Simulation summary

## monoclinic HfO2 (space group P21/c), interstitial Ta, charge -2, spin 1/2, about C1 symmetry, nucleus: Hf with 7 O at 2.03 to 2.24 Å, 5.23 Å from the atom with the most spin
DD-PBE0 on HSE06 geometries results
remark: hardly checked against measurements for such a metal; this charge is never the stable one; the orbital term is left out, and may be large; the isotropic part lacks core polarization
isotropic ¹⁷⁷Hf hyperfine coupling a: 23.8 MHz
axial ¹⁷⁷Hf hyperfine coupling b (A∥ = a + 2b): 1.44 MHz